| compound | space group | method | result | lab value |
|---|---|---|---|---|
| CaCdSi2O6 | C2/c, #15 | HSE06@PBE | theoretical band gap 5.5 eV | - |
| sphalerite-type CdSe | - | PBE+D3 | theoretical widest gap near the Fermi level 0.619 eV; theoretical gap between filled and empty levels 0.619 eV | band gap 1.67 eV (zincblende) |